DFT results

crystal, symmetry, case, theory, remark, result, experiment
Sr2ZrSnO6, "I4/m, tetragonal", "neutral zirconium on the strontium site, 30-atom simulation cell", optB88-vdW, "doubtful: the moment doesn't fit the electron count, so bands are partly filled on this k-mesh", computed widest gap near the Fermi level 3.381 eV; computed gap between filled and empty levels 0.000 eV, -
BaPbZr2O6, "Amm2, orthorhombic", -, revTPSS, -, computed widest gap near the Fermi level 3.537 eV; computed gap between filled and empty levels 3.537 eV, -
CaFCl, "P63/mmc, hexagonal", "neutral interstitial hydrogen atom, 24-atom simulation cell", HSE06, -, computed widest gap near the Fermi level 3.478 eV; computed gap between filled and empty levels 3.478 eV; net spin moment of the cell 1 μB; largest spin moment on one atom 0.660 μB, -
Bi2Sb2S3Te3, "Cm, monoclinic", -, HSE06@PBE, -, computed widest gap near the Fermi level 0.584 eV; computed gap between filled and empty levels 0.584 eV, -
Ga2AlAsSb2, "C2, monoclinic", "selenium incorporated on the antimony sublattice (next to 4 Ga), 1/10 substitution", r²SCAN, -, computed widest gap near the Fermi level 0.570 eV; computed gap between filled and empty levels 0.000 eV, -
Li4Zn4As3P, P-43m, -, r²SCAN, -, computed widest gap near the Fermi level 1.375 eV; computed gap between filled and empty levels 1.375 eV, -
sulphohalite (Na6S2O8FCl), -, -, HSE06@PBE, -, computed widest gap near the Fermi level 6.633 eV; computed gap between filled and empty levels 6.633 eV, -
pyrochlore indium germanate, -, "neutral oxygen monovacancy (4-fold site), 44-atom simulation cell", HSE06@PBE, doubtful, computed widest gap near the Fermi level 2.461 eV, undoped In2Ge2O7 (C2/m): band gap 4.43 eV
Sc2Ge2S5, "P-3m1, trigonal", "arsenic incorporated on the sulfur sublattice (next to 3 Ge and 3 Sc), 1/20 substitution", LDA, -, computed widest gap near the Fermi level 0.832 eV; computed gap between filled and empty levels 0.000 eV, -
Cs2Rb2Cl3Br, "Pmm2, orthorhombic", "neutral chlorine on the bromine site, +0.8% biaxial strain in the (100) plane ({110} in the parent tetragonal cell), 32-atom supercell", HSE06, -, computed widest gap near the Fermi level 5.810 eV; computed gap between filled and empty levels 5.810 eV, -
PbMgSe2, "R-3m, rhombohedral", "antimony incorporated on the magnesium sublattice, 1/7 substitution", r²SCAN, -, computed widest gap near the Fermi level 0.787 eV; computed gap between filled and empty levels 0.000 eV, -
InAl2P3, "Imm2, orthorhombic", -, revPBE, -, computed widest gap near the Fermi level 1.611 eV; computed gap between filled and empty levels 1.611 eV, -